DFT results

According to r2SCAN+rVV10, KTlPb2Cl6 [R3] has a heat of formation of -1.54 eV per atom.

At the r2SCAN+U level, ZnMn<sub>2</sub>CrO<sub>6</sub> [P1] shows a heat of formation of -1.98 eV per atom.

According to DFT (r2SCAN), Ca<sub>2</sub>Ni<sub>3</sub>CuAs<sub>4</sub> [P-4m2] has a heat of formation of -0.69 eV per atom.

According to DFT (r2SCAN), Sr<sub>4</sub>PaNp<sub>3</sub>N<sub>8</sub> [R-3m] has a heat of formation of -1.44 eV per atom.

According to DFT (r2SCAN), YPd15In4 [P4/mmm] has a heat of formation of -0.55 eV per atom.

According to r2SCAN+rVV10, FrAuNpTe<sub>3</sub> [Cmcm] has a heat of formation of -0.99 eV per atom.

At the r2SCAN+rVV10 level, RbTlSn<sub>2</sub>Br<sub>6</sub> [C2/c] shows a heat of formation of -1.07 eV per atom.

At the r2SCAN+U level, KZnFeF<sub>6</sub> [Imma] shows a heat of formation of -2.73 eV per atom.

At the r2SCAN+U level, lithium hexafluoroferrate(III) [Pna2<sub>1</sub>] shows a heat of formation of -2.97 eV per atom.

According to DFT (r2SCAN), MgIr<sub>3</sub>Al<sub>2</sub> [Cmmm] has a heat of formation of -0.89 eV per atom.

According to r2SCAN+rVV10, TiICl3 [P21/m] has a heat of formation of -1.61 eV per atom.

At the DFT (r2SCAN) level, Fe<sub>4</sub>AlSi<sub>3</sub> [P4/mmm] shows a heat of formation of -0.29 eV per atom.

According to DFT (r2SCAN), Ni2RhPd [I4/mmm] has a heat of formation of 0.05 eV per atom.

According to DFT (r2SCAN), HfTa<sub>5</sub> [Cmmm] has a heat of formation of 0.07 eV per atom.

According to r2SCAN+rVV10, Ba<sub>2</sub>RhAs [P2<sub>1</sub>/m] has a heat of formation of -0.84 eV per atom.

At the r2SCAN+U level, Rb3Ce(PO4)2 [P-3m1] shows a heat of formation of -2.85 eV per atom.

According to r2SCAN+rVV10, Cs<sub>3</sub>KCdCl<sub>6</sub> [R-3c] has a heat of formation of -2.13 eV per atom.

At the r2SCAN+U level, Mn<sub>3</sub>Cr<sub>3</sub>Te<sub>2</sub>O<sub>16</sub> [P1] shows a heat of formation of -1.74 eV per atom.

At the DFT (r2SCAN) level, Li4UTi3S8 [R-3m] shows a heat of formation of -1.65 eV per atom.

According to DFT (r2SCAN), BaCaMg<sub>2</sub>Ag<sub>4</sub> [R-3m] has a heat of formation of -0.23 eV per atom.

At the DFT (r2SCAN) level, Y<sub>3</sub>Ni<sub>4</sub>Ga<sub>4</sub> [Immm] shows a heat of formation of -0.58 eV per atom.

At the DFT (r2SCAN) level, K<sub>3</sub>MnSc<sub>2</sub>S<sub>6</sub> [C2/m] shows a heat of formation of -1.71 eV per atom.

According to DFT (r2SCAN), BaAgZnF7 [P21/c] has a heat of formation of -2.53 eV per atom.

At the DFT (r2SCAN) level, Mg<sub>3</sub>Cu<sub>2</sub>Zn<sub>7</sub> [R-3m] shows a heat of formation of -0.14 eV per atom.